crystal; space group; case; experiment; method; remark; result
CsMnInCl4; P21/m; -; -; r²SCAN+U+rVV10; -; "hole effective mass along a 0.61 m_0; effective hole mass along the ab-plane normal 7.1 m_0; effective mass of holes in the b direction 24 m_0"
MnCu₄Sn; F4̄3m; -; -; r2SCAN; metallic, and in good metals electrons carry most of the heat; "PBEsol Wiedemann-Franz electronic thermal conductivity κ_el at 300 K 41 W/m·K; ratio of bulk to shear moduli (K/G) 2.00; longitudinal acoustic velocity 4.96 km/s; sound velocity v_T (shear mode) 2.71 km/s; Debye velocity 3.03 km/s; T_Debye 375 K; glass limit of κ_lat 1.0 W/m·K"
IrSbSe; Pca2₁; 193Ir nuclear gamma resonance (NGR) spectrum; -; r2SCAN; -; chemical isomer shift of Ir relative to iridium metal -0.70 mm/s
Hf₆C₄P; Cmcm; -; -; r2SCAN; -; "average atomic basin volume of hafnium from Bader analysis 12.7 Å³; average atomic basin volume of carbon from Bader analysis 14.2 Å³; average atomic basin volume of phosphorus from Bader analysis 22.7 Å³"
Y₂TiAu₃Al₄; P4̄m2; -; -; r2SCAN; -; "mean atoms-in-molecules (AIM) charge on Y 1.73 e; mean atoms-in-molecules (AIM) charge on Ti 0.95 e; mean atoms-in-molecules (AIM) charge on Au -2.98 e; mean atoms-in-molecules (AIM) charge on Al 1.13 e"
CrNi5; P-62m; -; -; r2SCAN; -; "mean atoms-in-molecules (AIM) charge on Cr 0.83 e; mean atoms-in-molecules (AIM) charge on Ni -0.17 e"
ordered Mg₀.₅Cd₀.₅SnAs₂; I4̄; -; -; r²SCAN+rVV10; -; energy separation between the two highest valence bands 0.00 eV
La₃Pt₅Si; Imma; -; -; r2SCAN; -; "absorptive part of the interband relative permittivity at 0.5 eV 62; absorptive part of the interband relative permittivity at 0.75 eV 42; absorptive part of the interband relative permittivity at 1 eV 36; absorptive part of the interband relative permittivity at 1.25 eV 28; absorptive part of the interband relative permittivity at 1.5 eV 23; absorptive part of the interband relative permittivity at 2 eV 19"
Rb₃PrAc₂Se₆; C2/m; -; -; r²SCAN+rVV10; 4f levels left out; "energy above the ground-state hull 4 meV atom⁻¹; crystal density 5.26 g/cm^3"
As16Te3; R-3m; -; -; r²SCAN+rVV10; -; E_form 0.03 eV per atom
Bi4Ta2O11; P-1; -; Bi4Ta2O11 (phase not stated): density = 9.306 g/cm³ (from XRD lattice parameters); r2SCAN; -; "shear modulus G 48.3 GPa; Young's modulus 122 GPa; Poisson coefficient 0.27; crystal density 9.22 g/cm^3; bulk modulus (K) 78.6 GPa; universal elastic anisotropy index 1.4"
YIrIn2; Cmcm; -; -; r2SCAN; -; "absorptive part of the interband relative permittivity at 0.5 eV 42; absorptive part of the interband relative permittivity at 0.75 eV 27; absorptive part of the interband relative permittivity at 1 eV 27; absorptive part of the interband relative permittivity at 1.25 eV 20; absorptive part of the interband relative permittivity at 1.5 eV 19; absorptive part of the interband relative permittivity at 2 eV 18"
BaCu2BS4; I-42m; -; -; HSE06; -; calculated band gap 0.00 eV
indium(I) sulfide (In₂S); P31m; -; -; r²SCAN+rVV10; -; "opaque-surface solar absorptance α_sol 43 %; fraction of daylight transmitted by a 10-nm-thick film 21 %; spectral width of the indefinite-permittivity range 0.00 eV; mean ε2 over 800–2500 nm (interband only, no Drude term) 39"
ScZrPt₂; Cmcm; -; -; r2SCAN; -; "small-sphere absorption in water over the 400–700 nm range 20 μm²/μm³; small-sphere absorption in water over the 700–1350 nm range 4.8 μm²/μm³"
C₆H₄CuNO₂; Fdd2; -; -; r²SCAN+rVV10; -; "Cu quadrupolar coupling constant C_Q (absolute value) 55.9 MHz; highest-frequency Cu NQR line 28.5 MHz"
Li₈Ti₄O₁₁; P1; -; -; r²SCAN+U; -; "first-neighbor distance r(Ti–O) 1.91 angstrom; first-neighbor distance r(Li–O) 1.95 angstrom"
Cs₂Sn₂SeS₂; C2/m; -; -; r²SCAN+rVV10; -; "mean atoms-in-molecules (AIM) charge on Cs 0.79 e; mean atoms-in-molecules (AIM) charge on Sn 0.85 e; mean atoms-in-molecules (AIM) charge on Se -1.03 e; mean atoms-in-molecules (AIM) charge on S -1.12 e"
La₂Pt₄ZnSn₃; P4̄m2; -; -; r2SCAN; -; calculated E_g (with SOC) 0.00 eV
Ca2AgAu4Si3; P-4m2; -; -; r2SCAN; -; "mean atoms-in-molecules (AIM) charge on Ca 1.47 e; mean atoms-in-molecules (AIM) charge on Ag -0.04 e; mean atoms-in-molecules (AIM) charge on Au -1.05 e; mean atoms-in-molecules (AIM) charge on Si 0.44 e"
Cr₄WF₁₂; I4/mmm; -; -; r²SCAN+U; -; "EFG tensor eigenvalue V_zz for Cr 5.07 ×10²¹ V/m²; asymmetry parameter η of the Cr EFG tensor 0.49; Cr quadrupolar coupling constant C_Q (absolute value) 18.4 MHz; highest-frequency Cr NQR line 9.57 MHz; EFG tensor eigenvalue V_zz for W -3.48 ×10²¹ V/m²; asymmetry parameter η of the W EFG tensor 0.00"
AgMgNiF6; C2/c; -; -; r²SCAN+U; -; stiffness coefficient c46 -7.7 GPa
Pb7Br2F12; P-6; -; -; r²SCAN shifted to the HSE06 gap+SOC; -; "direct-transition absorption onset at α = 1 × 10⁴ cm⁻¹ 4.74 eV; calculated absorption onset energy minus bandgap 0.06 eV; direct-transition absorption onset at α = 10 × 10⁴ cm⁻¹ 4.93 eV; α_direct at λ = 589 nm 0.00 per μm; theoretical maximum power conversion efficiency of a 0.5 μm thick solar cell from direct absorption 0.0 %"
LaMn₃Ti₄O₁₂; Im3̄; -; -; r²SCAN+U; -; "stiffness coefficient c11 365 GPa; stiffness coefficient c12 130 GPa; stiffness coefficient c44 94.1 GPa"
NiSnF4; C2; 119Sn Mössbauer spectrum; -; r²SCAN+rVV10; -; "isomer shift (IS) at the Sn site relative to CaSnO₃ or SnO₂ 3.61 mm/s; ΔE_Q(Sn) 1.75 mm/s; EFG tensor eigenvalue V_zz for Sn -20.4 ×10²¹ V/m²; asymmetry parameter η of the Sn EFG tensor 0.49"
CeV₃(BO₃)₄; R32; -; -; r²SCAN+U; -; "number of electrons in occupied 2p states per B atom 1.0; occupied B 2p band centre relative to the VBM -6.82 eV; number of electrons in occupied 2p states per O atom 4.9; occupied O 2p band centre relative to the VBM -5.15 eV"
Y₂ZrIr₄Ge₃; P4̄m2; -; -; r2SCAN; -; "stiffness coefficient c11 229 GPa; stiffness coefficient c12 133 GPa; stiffness coefficient c13 129 GPa; stiffness coefficient c33 270 GPa; stiffness coefficient c44 33.4 GPa; stiffness coefficient c66 90.6 GPa"
CdPtBr₅; C2/c; -; -; r²SCAN+rVV10; -; "energy above the ground-state hull 41 meV atom⁻¹; cohesive energy 2.72 eV per atom; crystal density 6.01 g/cm^3"
K₂SrOsO₆; I4/m; -; -; r2SCAN; -; "energy above the ground-state hull 0.0 meV atom⁻¹; cohesive energy 4.70 eV per atom; crystal density 4.84 g/cm^3; spin-orbit-corrected formation energy per atom -1.834 eV per atom"
ordered Mg₀.₂₅Zn₀.₇₅Pt; I4/mmm; -; -; r2SCAN; -; E_form -0.71 eV per atom
AgBi₂TeS₃; R3̄m; -; -; r²SCAN+rVV10; -; "ε′(633 nm) 13; imaginary part of the dielectric constant at a wavelength of 633 nm 4.0"
Hf₆Zr₂Fe; P6̄2m; -; -; r2SCAN; -; maximum integrated spin magnetization within an atomic sphere 1.13 Bohr magnetons